First-principles data

Within PBEsol, Ga substituting for Sn (6-fold site) in YV6Sn6 [P6/mmm] (1 in 18) is found to have a near-Fermi-level density of states (DOS, window half-width ≈ 0.4 eV) of 0.649 states/eV per atom.

Within PET-OMat-S (machine-learned potential), Ba2InTe4 [#11] is found to have a volume of 39.5 Å³/atom.

ScHf2Si2 [#127] was studied in N12-SX, where its near-Fermi-level density of states (DOS, window half-width ≈ 0.4 eV) equals 0.572 states/eV per atom.

Within r2SCAN, Mo on the Nb site (Mo(Nb)) in VTa2NbC4 [#166] (1 in 4) is found to have a near-Fermi-level density of states (DOS, window half-width ≈ 0.4 eV) of 0.370 states/eV per atom.

B19 MoRh (100) [#51] (13.1 Å film) was studied in vdW-DF3-opt2 (remark: doubtful: it includes the strain energy of another functional's geometry), where its surface energy γ equals 2.68 J/m².

ScAuAg (110) [#123] (9.9 Å film) was studied in SCAN+rVV10, where its near-Fermi-level density of states (DOS, window half-width ≈ 0.2 eV) equals 0.558 states/eV per atom.

A sheet of CrPd2O6 [C2/m] (3 layers) was studied in N12, where its net spin moment equals 0.22 μB/atom.

Within HSE06, KAuTe2 (100) [#127] (8.0 Å film) is found to have an EA of 4.14 eV.